First-principles data

Compound & Symmetry & System & Theory & Remark & Result \\
\hline
GaAlSeS & P3m1 & sheet, 1 layer & PBEsol+D3 & - & harmonic mean of the directional hole effective masses 0.257 m0 \\
vysotskite (PdS) & - & point defect Sb$_\text{Pd}$ (site 2 of 3), 12.5% Sb & r²SCAN & - & length of lattice vector a 6.659 Å; lattice parameter c 6.641 Å; ⟨d$_{NN}$⟩ (dopant site, 4-fold coordination) 2.636 Å; relative change in volume per atom 5.876 % \\
K$_2$Pd$_2$CoS$_4$ & Fmmm, No. 69 & (110)-oriented surface, 5.3 Å film & PBEsol+SOC & doubtful: it includes the strain energy of another functional's geometry & E$_{surf}$ 0.76 J m-2 \\
VTe$_2$H & R3m, No. 160 & nanosheet, 3 layers & r2SCAN+D3(BJ) & - & conduction-band effective mass 0.61 m0 \\
Na$_2$HgF$_4$ & C2/m, No. 12 & (001)-oriented surface, 15.3 Å film & vdW-DF3-opt2 & - & conduction band minimum below the vacuum level 4.30 eV \\
Ni5Si & Cmmm & - & GGA-PBEsol & - & bulk elastic modulus 236 GPa \\
Ag$_8$In$_2$Sn & C2/m, No. 12 & (110)-oriented surface, 8.1 Å film & LDA & - & theoretical E$_g$ 0.00 eV \\
La$_3$Pt$_3$Ni & Imm2, No. 44 & (100)-oriented surface, 6.0 Å film & r²SCAN & - & E$_{surf}$ 1.28 J m-2 \\
Pd6NiAl2 & Fmmm & (010) surface, 10.3 Å film & rev-vdW-DF2 & - & electronic density of states near the Fermi level (within about 0.2 eV) 0.724 states/eV per atom \\
TaNbAsP & P1, No. 1 & neutral point defect As$_\text{P}$ (site 1 of 2), 24-atom cell & r²SCAN & - & average outward displacement of the defect's nearest neighbors 0.044 Å; maximum host-atom displacement 0.048 Å \\
Sc$_2$Cu$_3$ & I4/mmm, No. 139 & - & LDA & - & electronic density of states near the Fermi level (within about 0.4 eV) 0.632 states/eV per atom \\
Sn$_2$GeS$_2$Se$_4$ & P3m1, No. 156 & neutral point defect H$_\text{i}$, 36-atom cell, from the pure elements & HSE06+D3(BJ) & doubtful: it includes the strain energy of another functional's geometry & defect formation enthalpy ΔH$_f$ -0.07 eV \\